DFT results

formula	functional	initial-state Ti-I bond length for the ligand that is lost [Å]	total Mayer-Wiberg bond order to the leaving ligand	compliance-based force constant of the bond that breaks [N/m]	Bader charge of the leaving ligand in the reactant [e]	ΔE_elec for dissociation into unrelaxed fragments [kJ/mol]
gas-phase reaction TiCp2I2 → TiCp2I + I	PBE0-D3(BJ)	2.738	0.81	90	-0.54	250
gas-phase reaction TiI4 → TiI3 + I	PBE0-D3(BJ)	2.528	1.17	177	-0.43	286